DFT results

hexagonal Mo₇N₈W [#187], -1% uniaxial strain along [1-100] by MACE-MPA-0 (machine-learned potential) → volume 9.9 Å³/atom